Simulation summary

[r2SCAN+rVV10] α-AlF3(01-12) at its fivefold site, ligand transfer F* + SiCl(CH3)3 → Cl* + SiF(CH3)3, which hands Cl to a top Al atom (originally bonded to 5 F), 1.92 nm² cell: ΔE_ZPE for the barrier measured from the adsorbed state = -0.02 eV, ZPE correction to E_TS (referenced to separated reactants) = -0.01 eV, zero-point energy correction to the pre-reaction adsorption energy = 0 eV
[rev-vdW-DF2] bond-breaking step AlH(CH₃)I* → AlHI* + CH₃* on the Al/Cu-terminated (101) slab of θ-CuAl₂: d_TS(Al-C), breaking bond = 2.48 Å, magnitude of the imaginary vibrational wavenumber at the saddle point, slab kept rigid = 74 cm-1, q_ads(TS), net Bader charge = -0.37 e, ZPE(TS) − ZPE(reactant state) = -0.03 eV
[ωB97X-D3(BJ)] gas-phase ligand exchange Ni(tmeda)Cl2 + Al(C2H5)3 → Ni(tmeda)(C2H5)Cl + Al(C2H5)2Cl, tmeda: tetramethylethylenediamine: Al-Cl distance (new bond, second product) = 2.11 Å, Al-Cl Mayer BO (bond formed, product 2) = 1.14, q(Al) (Hirshfeld, second product) = 0.56 e
[r2SCAN+rVV10] Co(0001) bearing 10.7 terrace F per nm², etch step *CoF + *F → CoF2(g) (the Co is an adatom, and takes F from the terrace), 0.84 nm² cell (remark: the open-shell product is less sure): ZPE(separated products) − ZPE(reactants) = -0.01 eV
[binary-encounter-Bethe (BEB) theory on Hartree-Fock orbitals with an ωB97M-V threshold] gaseous Sc(NEtMe)2(OH), name: bis(ethylmethylamido)(hydroxo)scandium (remark: not checked against measurements): electron-impact total ionization cross section (TICS) at 8 eV = 0.0850 Å², electron-impact total ionization cross section (TICS) at 10 eV = 0.697 Å², electron-impact total ionization cross section (TICS) at 12 eV = 1.47 Å², electron-impact total ionization cross section (TICS) at 15 eV = 3.64 Å², electron-impact total ionization cross section (TICS) at 20 eV = 9.09 Å², electron-impact total ionization cross section (TICS) at 30 eV = 17.3 Å²
[HSE06] 2 F added to a regular As-As bond near the interface of Al₂O₃ on the As-terminated (001) face of In₀.₅Ga₀.₅As, 1.2 Å into the In0.5Ga0.5As from interface 2, the lower As-terminated (001) face of In0.5Ga0.5As against Al2O3 (remark: one site in one model; a lower state of another sort isn't counted; the passivant doesn't stay bonded at the defect; includes a wider rearrangement of the stack; not checked against measurements): passivation reaction energy relative to F₂ molecules, with the Fermi level at In₀.₅Ga₀.₅As midgap (negative if exothermic) = -7.40 eV, passivation reaction energy (negative if exothermic) from 2 HF, releasing H2 (Fermi level at mid-gap of In0.5Ga0.5As) = -1.59 eV
[PBEsol] Al on the Si site at the tetragonal MoSi₂(110)/Si-terminated 3C-SiC(111) coincidence interface, one solute atom per 0.71 nm², matched at 4:9 surface cells, rotated by 0.1°, SiC strained by -2% and -2.3% (remark: the same calculation in r2SCAN missed its lab check; an idealized interface, with no sites tried inside the SiC): change in ideal work of separation per segregant atom, Rice-Wang thermodynamic model, segregant on the MoSi₂ fracture surface (negative if embrittling) = -0.18 eV
[B2GP-PLYP-D3(BJ)//ωB97X-D3(BJ)] gas-phase dissociative ionization e⁻ + ScCl2(NHtBu) → ScCl(NHtBu)⁺ + Cl + 2 e⁻ (remark: not checked against measurements): thermochemical threshold E_th(0 K) = 11.11 eV
[r2SCAN] hexagonal boron nitride, nitrogen-on-boron antisite defect, net spin 0 μB at charge 0 and 1 μB at charge -1 (remark: the same atoms are lower as another defect; one vibration describes it poorly; from an extrapolated curve; such barriers missed their lab check, and real ones can be far lower): Marcus barrier height for electron trapping at the defect with charge 0 = 0.33 eV
[HSE06-D3(BJ)//r2SCAN+rVV10] Ge(110), with one H on each top Ge atom, etch step (*Ge)(*GeH)2GeH + H2O(g) → (*GeH)2GeH(OH) + *GeH (H2O breaking the Ge-Ge back bond), 1.36 nm² cell (remark: its k-points omit Γ, so the gap may be too wide; the product has a lower form): theoretical bandgap of the thin slab with surface states in the adsorbed-product configuration = 2.48 eV
[optB88-vdW//rev-vdW-DF2] H loss from SiH₂I₂* to give SiHI₂* and H* on the Si-terminated (112) facet of tetragonal-phase MoSi₂ already carrying 5.6 I adatoms per nm², 1.24 nm² cell (remark: the same calculation in rev-vdW-DF2 missed its lab check on clean surfaces' barriers; the barrier may be far too high, as the path may not begin at the reactant's lowest pose; the surface itself rearranges; the layer rearranges into a higher form than its reference, and a lower one may exist; the search may have missed a lower arrangement of the layer): transition-state level on the energy profile, with the gas-phase reactant as zero = 0.97 eV
[RPBE//r2SCAN+rVV10] bare Re(0001), reaction N2H4 → NHNH2* + H* (dissociative adsorption), 1.05 nm² cell (remark: not checked against measurements): adsorption energy before reaction (negative if bound) = -0.70 eV, reaction energy relative to the separated reactants = -1.60 eV
[r2SCAN] NbAl3 (space group I4/mmm), D022 structure, under a constant hydrostatic tension of 2 GPa, in tension along [001], other stresses relaxed, stress and strain counted from the hydrostatic state: lateral strain normal to both the tensile axis and [100] at 15% elongation = -1.0 %
[r2SCAN+rVV10] clean (110) surface of molybdenum, band of the Si-Cl stretch of Cl bonded to Si (mixed with the symmetric Mo-Si stretch of Si bonded to Cl and three Mo; one mode per cell) at the reacting site after the step SiH2Cl2 → SiH2Cl* + Cl*, 1.1 nm² cell (remark: not checked against measurements; the product may have lower forms): infrared band strength per cell for out-of-plane polarisation = 79 km/mol
[r2SCAN+rVV10] zero-bias MIM junction of FE Hf₀.₅Zr₀.₅O₂(001) (Pca2_1) with Nb(110) on both sides, 8 cation planes thick, ordered alloy, bcc Nb strained to fit the film, abrupt single-domain model, polarization counted from cubic fluorite (remark: not checked against measurements): out-of-plane internal field E_int in the film (positive if parallel to the polarization) = -0.3 MV/cm
[r2SCAN] cubic rhodium aluminide (space group Pm3̄m), lanthanum diffusion by exchange with a vacancy, on Rh's site, paired with a vacancy of Rh (remark: not checked against measurements; may not be converged with the cell's size; the host rearranges differently round the pair and the lone vacancy): solute–vacancy binding enthalpy at 0 K (positive when the pair is bound) = 0.65 eV
[PBEsol] β-Si₃N₄(0001) (NH₂: 6.0 nm⁻², NH: 6.0 nm⁻²), band of the rock of NH2 bonded to Si (one mode per cell) at the reacting site after the step N-HfCl2(NH2)* + NH3 → N-HfCl(NH2)2* + HCl (earlier: HfCl4 binds at N-H and loses Cl as HCl, then NH3 replaces the grafted group's Cl with NH2, releasing HCl), 1.5 nm² cell (remark: not checked against measurements; the product may have lower forms; less sure, as it couples to atoms that were held): infrared band strength per cell for out-of-plane polarisation = 0.4 km/mol
[r2SCAN] Si DB backed by three O atoms near the Si₀.₇₅Ge₀.₂₅(001)/SiO₂ interface, Si₀.₇₅Ge₀.₂₅ strained to Si, 3.6 Å into the amorphous SiO2 from interface 2, total charge 0, reaction: Si-H + H2S → Si-SH + H2 (remark: one path at one site in one model; not checked against measurements): forward activation energy = 1.71 eV
[HSE06 on r2SCAN geometries] Ir interstitial in a-Ta₂O₅, charge 0, mean over cells' lowest sites (remark: not checked against measurements; a learned potential made the glass): dissolution energy with respect to a free Ir atom = -2.88 eV
[PBEsol ΔSCF on r2SCAN+rVV10 geometries] OH-terminated α-cristobalite SiO₂(101) bearing 4.9 single Si–OH groups per square nanometer, O atom (in Cl2HOV; bonded to H and V; accepting an H bond from O) of the adsorbed product of the step O-VCl3* + H2O + H2O → O-VCl2(OH)* + HCl + H2O (earlier: VCl4 binds at O-H and loses Cl as HCl), coverage 0.61 per nm² (remark: not checked against measurements; the product may have lower forms): shift in O 1s core ionisation energy relative to oxygen attached to 2 H in H₂O gas = -1.98 eV
[RPBE//r2SCAN+rVV10] OH-terminated amorphous InGaZnO₄ (6.9 OH/nm²), reaction O-AlMeCl* + H2O → O-AlCl(OH)* + CH4 (co-reactant's ligand exchange; following O-H* + AlMe2Cl → O-AlMeCl* + CH4; the grafted Al is bonded to one O and one OH of the surface), 1.16 nm² cell (remark: r2SCAN+rVV10 missed its lab check on barriers; a higher saddle may lie on the way; one patch of a glass that a learned potential made; other bonds change too; the barrier may be largely the molecule's release from another site): highest minimum-to-saddle barrier = 1.20 eV, transition state energy with respect to the isolated reactants = 0.93 eV, E_a,rev (largest minimum-to-saddle rise) = 2.06 eV
[r2SCAN] diffusion of the interstitial O along the coincidence interface of Al3Sc(111) with Ti(0001), matched at 1:4 surface cells, rotated by 0°, Ti strained by -1.6% and -1.6% (remark: this method missed its lab check; an idealized interface; the defect probably lies lower away from the interface): migration activation energy E_a,m parallel to [101̄] = 1.05 eV, migration activation energy E_a,m parallel to [1̄21̄] = 1.05 eV, lowest activation energy for migration along the boundary minus that in the bulk = 0.46 eV, migration barrier in the easiest direction minus the bulk's, plus the segregation energy = -1.11 eV
[optB88-vdW//rev-vdW-DF2] H loss from SiH₃CH₃* to give SiH₂CH₃* and H* on the Si-terminated (101̄2) facet of TaSi₂ already carrying 7.9 Br adatoms per nm², 1.53 nm² cell (remark: the same calculation in rev-vdW-DF2 missed its lab check on clean surfaces' barriers; the surface itself rearranges; the layer rearranges into a higher form than its reference, and a lower one may exist; the layer has a lower arrangement that the search missed; may include a further rebuilding of the surface; only an estimate, as no saddle converged): E_a of the reverse step, with the products adsorbed apart as the reference = 0.95 eV
[binary-encounter-Bethe (BEB) theory on Hartree-Fock orbitals with an ωB97M-V threshold] gaseous Mg(thd), name: (2,2,6,6-tetramethyl-3,5-heptanedionato)magnesium (remark: this method missed its lab check): maximum of the total ionization cross section σ_ion(E) for electron collisions = 31.1 Å²
[rev-vdW-DF2] 2×1 Si(001) surface (clean except at the reaction site), band of the Si-H stretch of SiH bonded to three Si (one mode per cell) at the reacting site before the step Br* + H* → HBr(g) (at the two atoms of one dimer (Si-Br and Si-H)), 2.4 nm² cell: harmonic frequency = 2097 cm-1
[HSE06-D3(BJ)//r2SCAN+rVV10] otherwise clean InP(001)-2×4 with mixed dimers, reaction C(CH3)3* → H* + CH2C(CH3)2(g) (β-hydride elimination; the group's β H atom goes to a surface P atom that is bonded to its site) at the two atoms of one dimer (In-C(CH3)3 and bare P), 2.77 nm² cell (remark: not checked against measurements): energy of reaction to the separated products = 0.59 eV, ΔE_rxn (adsorbed products, before desorption) = -0.15 eV, energy cost of desorbing the gaseous product from the surface = 0.75 eV
[PBEsol ΔSCF on r2SCAN+rVV10 geometries] amorphous Ta₂O₅ surface at a coverage of 4.7 OH per nm², C atom (in C2H6AlO; bonded to 3 H and C) of the adsorbed product of the step O-AlEt2* + H2O → O-AlEt(OH)* + C2H6 (earlier: AlEt3 monomer binds at O-H and loses Et as C2H6), coverage 0.79 per nm² (remark: not checked against measurements; one small patch, and a learned potential made the glass; the surface is metastable, as it has a lower form; the product may have lower forms): C 1s core-level shift with respect to C bound to 3 H and one C in gas-phase triethylaluminum = -1.25 eV
[HSE06 ΔSCF on r2SCAN+rVV10 geometries] pristine AlN(101̄0), surface N atom (bonded to 3 Al, and to Ti of the adsorbate; 0.2 Å above the adsorbate-free surface's top heavy atom) beside the adsorbed product of the step Ti(NMe2)4 → Ti(NMe2)3* + NMe2*, coverage 1.08 per nm² (remark: its lab check passed, but had no case like this; the product may have lower forms): BE(N 1s) relative to E_vac of the surface prior to adsorption (single-line experimental calibration) = 401.50 eV, N 1s relative binding energy (substrate line set to zero) = 0.38 eV
[transition-state theory with Eckart tunneling on PBE0-D3(BJ)//ωB97X-D3(BJ)] bimolecular gas-phase insertion step SiF₂ + YCl₃ → Y(SiClF₂)Cl₂ (remark: the same calculation in ωB97M-V missed its lab check on rates; overstated, as the saddle lies below the reactants; may be far slower at low pressure): log10 of the bimolecular rate constant in cm³/(molecule·s) at 100 °C (high-pressure limit) = -10.6, log10 of the bimolecular rate constant in cm³/(molecule·s) at 200 °C (high-pressure limit) = -11.4, log10 of the bimolecular rate constant in cm³/(molecule·s) at 300 °C (high-pressure limit) = -11.9, log10 of the bimolecular rate constant in cm³/(molecule·s) at 400 °C (high-pressure limit) = -12.2
[r2SCAN+rVV10] bare Pnma-NiSi(010) (shortest cell edge along b), surface Ni atom (bonded to 6 Si, and to Hf of the adsorbate; 1.4 Å below the adsorbate-free surface's top heavy atom; one of 2 alike) beside intact adsorbed HfI4, coverage 0.89 per nm² (remark: the thin slab distorts; the surface is metastable, as it has a lower form; partly dissociated, with a bond stretched by over 18%; at best metastable, as a reacted form is lower): smallest bonded Ni–Si distance = 2.29 Å, maximum Ni–Si bond length = 2.52 Å, interatomic distance of the Ni-Hf bond (substrate to adsorbate) = 3.12 Å
[r2SCAN] cubic wolfram (space group Pm3̄n), iodine interstitial, most stable site, I next to 9 W, host W displaced off the lattice sites: d_min(I-W) = 2.42 Å, off-centre distance of iodine from the closest ideal tungsten site (vacated) = 0.92 Å
[HSE06] monoclinic hafnium(IV) oxide, complex of hafnium-site niobium and the hydrogen interstitial, net spin 1 μB at charge -1 and 2 μB at charge -2, in a metastable form at charge -1 (remark: the pair isn't bound at some charges; the host also self-traps holes; such values missed their lab check): spectral width of the emission at T = 0 K (h⁺ capture, initial q = -2) = 0.55 eV